First-principles data

At the HSE06 on r²SCAN geometries level, an In atom (neighbours O at 2.10, 2.14, 2.16, 2.21, 2.32 and 2.33 Å; nearest metal In at 3.09 Å; 4.49 Å from the defect) at an O vacancy holding two H (charge +1; as two H on metals; the missing O was bonded to 2 In and 2 Zn; nearest metals In at 2.0 Å, In at 2.2 Å, Zn at 2.2 Å, Zn at 2.3 Å and Ga at 3.4 Å) in low-density amorphous InGaZnO4 (5.24 g/cm³) (remark: a learned potential made the glass; this form is never the stable one in HSE06) shows a s-projected atomic spin population (PAW sphere) of -0.002 electrons, a spin-up minus spin-down p occupancy of the atom's PAW sphere of 0.001 electrons and a net spin of d character in the atom's projector augmented-wave sphere of 0.004 electrons.
According to DFT-r2SCAN, a Zn atom (neighbours O at 1.87, 1.91 and 2.07 Å; nearest metal In at 2.93 Å; 2.19 Å from the defect) at an O vacancy (charge +1; the missing O was bonded to 2 In, 1 Ga and 1 Zn; nearest metals In at 2.1 Å, Zn at 2.2 Å, In at 2.4 Å, Ga at 3.0 Å and Zn at 3.1 Å) in amorphous In-Ga-Zn oxide (In:Ga:Zn = 1:3:2) (remark: a learned potential made the glass; this form is never the stable one in HSE06) has a s-projected atomic spin population (PAW sphere) of 0.039 electrons, a spin-up minus spin-down p occupancy of the atom's PAW sphere of 0.037 electrons and a net spin of d character in the atom's projector augmented-wave sphere of 0.008 electrons.
According to DFT-r2SCAN, a Ga atom (neighbours O at 1.78, 1.88, 1.91 and 1.94 Å; nearest metal Ga at 2.79 Å; 1.91 Å from the defect) at an O vacancy (charge +1; the missing O was bonded to 3 Ga; nearest metals Ga at 1.8 Å, Ga at 1.8 Å, Ga at 1.9 Å, Ga at 3.4 Å and Ga at 3.5 Å) in amorphous Ga2O3 (remark: a learned potential made the glass; this form is never the stable one in HSE06) has a s-projected atomic spin population (PAW sphere) of 0.001 electrons, a spin-up minus spin-down p occupancy of the atom's PAW sphere of 0.005 electrons and a net spin of d character in the atom's projector augmented-wave sphere of 0.008 electrons.
At the DFT-r2SCAN level, an In atom (neighbours O at 2.06, 2.11, 2.19 and 2.19 Å; nearest metal Zn at 2.68 Å; 2.32 Å from the defect) with the most spin in its sphere at an O vacancy (charge +1; the missing O was bonded to 2 In and 2 Zn; nearest metals Zn at 2.0 Å, In at 2.3 Å, Zn at 2.5 Å, In at 2.9 Å and Zn at 3.3 Å) in amorphous ternary oxide containing indium and zinc in a mole ratio of 1 to 5 (remark: a learned potential made the glass; it may ionize in a larger cell; this form is never the stable one in HSE06) shows a s-projected atomic spin population (PAW sphere) of 0.057 electrons, a spin-up minus spin-down p occupancy of the atom's PAW sphere of 0.027 electrons and a net spin of d character in the atom's projector augmented-wave sphere of 0.010 electrons.
According to HSE06 on r²SCAN geometries, an O atom (neighbours Ga at 1.80 Å (which has 3 O), In at 2.13 Å (6 O), In at 2.61 Å (6 O); 3.09 Å from the defect) at an O vacancy (charge +1; the missing O was bonded to 2 In and 2 Ga; nearest metals Ga at 1.8 Å, Ga at 1.9 Å, In at 2.2 Å, In at 2.4 Å and Ga at 3.5 Å) in amorphous multicomponent oxide with In, Ga and Zn cations in a mole ratio of 3:2:1 (remark: a learned potential made the glass; this form is never the stable one in HSE06) has a s-projected atomic spin population (PAW sphere) of 0.006 electrons and a spin-up minus spin-down p occupancy of the atom's PAW sphere of 0.067 electrons.
According to HSE06 on r²SCAN geometries, an O atom (neighbours Zn at 1.94 Å (which has 3 O), Zn at 1.97 Å (4 O), Zn at 2.05 Å (4 O), Zn at 2.14 Å (4 O); 2.52 Å from the defect) at interstitial H (charge 0; as H on metal; nearest metals Zn at 1.7 Å, Zn at 1.7 Å, Zn at 2.4 Å, Ga at 3.0 Å and Ga at 3.3 Å) in amorphous ternary oxide containing gallium and zinc in a mole ratio of 1 to 5 (remark: a learned potential made the glass; this form is never the stable one in HSE06) has a s-projected atomic spin population (PAW sphere) of 0.005 electrons and a spin-up minus spin-down p occupancy of the atom's PAW sphere of 0.162 electrons.
According to DFT-r2SCAN, a Ga atom (neighbours O at 1.78, 1.80 and 1.81 Å; nearest metal In at 2.99 Å; 1.8 Å from the defect) at an O vacancy (charge +1; the missing O was bonded to 1 In and 2 Ga; nearest metals Ga at 1.8 Å, Ga at 1.8 Å, In at 2.3 Å, Zn at 3.1 Å and Ga at 3.4 Å) in amorphous In-Ga-Zn oxide (In:Ga:Zn = 1:1:2) (remark: a learned potential made the glass; this form is never the stable one in HSE06) has a s-projected atomic spin population (PAW sphere) of 0.023 electrons, a spin-up minus spin-down p occupancy of the atom's PAW sphere of 0.053 electrons and a net spin of d character in the atom's projector augmented-wave sphere of 0.016 electrons.
At the LAK on r²SCAN geometries level, a Zn atom (neighbours O at 1.90, 1.96 and 1.99 Å; nearest metal Zn at 2.64 Å; 1.96 Å from the defect) at an O vacancy (charge +1; the missing O was bonded to 4 Zn; nearest metals Zn at 1.9 Å, Zn at 2.0 Å, Zn at 2.8 Å, Zn at 2.9 Å and Zn at 3.2 Å) in amorphous multicomponent oxide with In, Ga and Zn cations in a mole ratio of 1:3:6 (remark: a learned potential made the glass; this form is never the stable one in HSE06) shows a s-projected atomic spin population (PAW sphere) of 0.054 electrons, a spin-up minus spin-down p occupancy of the atom's PAW sphere of 0.050 electrons and a net spin of d character in the atom's projector augmented-wave sphere of 0.009 electrons.
According to LAK on r²SCAN geometries, an O atom (neighbours Ga at 1.86 Å (which has 3 O), Ga at 1.96 Å (5 O), Ga at 2.05 Å (6 O), Ga at 2.19 Å (5 O); 2.83 Å from the defect) at an O vacancy (charge +1; the missing O was bonded to 3 Ga; nearest metals Ga at 1.8 Å, Ga at 2.0 Å, Ga at 2.3 Å, Ga at 3.2 Å and Ga at 3.7 Å) in amorphous Ga-Zn oxide (Ga:Zn = 5:1) (remark: a learned potential made the glass; this form is never the stable one in HSE06) has a s-projected atomic spin population (PAW sphere) of 0.007 electrons and a spin-up minus spin-down p occupancy of the atom's PAW sphere of 0.049 electrons.
According to LAK on r²SCAN geometries, an In atom (neighbours O at 2.16, 2.20, 2.21, 2.24, 2.32 and 2.34 Å; nearest metal Ga at 3.06 Å; 2.68 Å from the defect) at an O vacancy holding one H (charge 0; as H on metal; the missing O was bonded to 1 In and 2 Ga; nearest metals In at 1.7 Å, Ga at 1.8 Å, In at 2.7 Å, Ga at 2.8 Å and Ga at 3.3 Å) in amorphous multicomponent oxide with In, Ga and Zn cations in a mole ratio of 1:2:1 (remark: a learned potential made the glass; it may ionize in a larger cell; this form is never the stable one in HSE06) has a s-projected atomic spin population (PAW sphere) of 0.004 electrons, a spin-up minus spin-down p occupancy of the atom's PAW sphere of -0.001 electrons and a net spin of d character in the atom's projector augmented-wave sphere of 0.000 electrons.